| compound | system | functional | remark | zero-point correction to the forward barrier (with hydrogen) [eV] | zero-point correction to the forward barrier (with deuterium) [eV] | zero-point correction to the reverse barrier (with hydrogen) [eV] | zero-point correction to the reverse barrier (with deuterium) [eV] | zero-point correction to the reaction energy (with hydrogen) [eV] | zero-point correction to the reaction energy (with deuterium) [eV] |
|---|---|---|---|---|---|---|---|---|---|
| vacant O site near the boundary between non-crystalline HfO$_2$ and non-crystalline InGa$_3$Zn$_2$O$_8$ | 2.0 Å into the amorphous HfO2 from interface 2, total charge +2, reaction: H in the O vacancy + H on a nearby anion → the vacancy + H2 | r2SCAN | one path at one site in one model; the reactants have a lower arrangement; only H's modes are counted; not checked against measurements | -0.129 | -0.092 | -0.061 | -0.043 | -0.069 | -0.049 |
| unsaturated bond on a Ga atom bonded to three N atoms, close to the interface of SiO$_2$ on the polar faces of Al$_{0.25}$Ga$_{0.75}$N | 0.6 Å into the Al0.25Ga0.75N from interface 1, the metal face, (0001), of Al0.25Ga0.75N against SiO2, total charge +1, reaction: Ga-H + H on an anion → bare Ga + H2 | r2SCAN | one path at one site in one model; the reactants have a lower arrangement; only H's modes are counted, with one too many at the saddle; not checked against measurements | -0.110 | -0.078 | -0.012 | -0.008 | -0.098 | -0.070 |